At the PBEsol+D3(BJ) level, B2AsP (Pmc21) shows an energy relative to the composition-weighted average of BP and BAs in their P63mc forms of 7.089 meV per atom.